DFT results

With ωB97M-V/SMD//B3LYP-D4 with no outer waters, we obtain for the [Cu(C3H6NO3)(H2O)4]⁺ cation in water (octahedral, doublet, ligand bound by 1 amine N and 1 carboxyl O, protonated at alcohol O; ligand, in any protonation state: L-serinate) an intrinsic atomic orbital charge on Cu of 1.40 e, an intrinsic atomic orbital charge on the L-serinate ligand of -0.60 e, a mean intrinsic atomic orbital charge per water ligand of 0.05 e, an intrinsic atomic orbital charge on the most positive H of 0.438 e and a spin population on Cu of 0.74.